DFT results

Al1 Ga1 O8 V2 in Cm, #8 was studied in HSE06, where its computed least direct gap equals 3.87 eV.